When AlB3P2As2 (#35) is calculated with LAK, the formation energy per atom is -0.12 eV/atom.
When MgLaNi2Zn2 (#164) is calculated with rev-vdW-DF2, the formation energy per atom is -0.32 eV/atom.
When Ga4AsSb3 (Amm2) is calculated with LAK (remark: doubtful: it includes the strain energy of another functional's geometry), the formation energy per atom is -0.29 eV/atom.
We ran HSE06 hybrid DFT on Mg2Cd2TeS3 (#6) (remark: doubtful: it includes the strain energy of another functional's geometry) and found that its formation energy per atom is -0.99 eV/atom.
We ran HSE06 hybrid DFT on Ni2Al2Ge (P-3m1) and found that its formation energy per atom is -0.53 eV/atom.
When PbHg2ZnS4 (#121) is calculated with HSE06 hybrid DFT, the formation energy per atom is -0.43 eV/atom.
When RbLi2As (#225) is calculated with PET-MAD-S 1.6 (machine-learned potential), the formation energy per atom is -0.48 eV/atom.
We ran DFT-LDA on Sn2SeTe (#59) and found that its formation energy per atom is -0.38 eV/atom.
We ran DFT (PBEsol) on NiLuZn (#189) and found that its formation energy per atom is -0.31 eV/atom.
When RbAu3S2 (#164) is calculated with r2SCAN meta-GGA, the formation energy per atom is -0.54 eV/atom.
We ran MACE-MPA-0 (machine-learned potential) on La3ZnCdSn2 (Imm2) and found that its formation energy per atom is -0.61 eV/atom.
When Ge5Si3 (#215) is calculated with optB86b-vdW, the formation energy per atom is 0.03 eV/atom.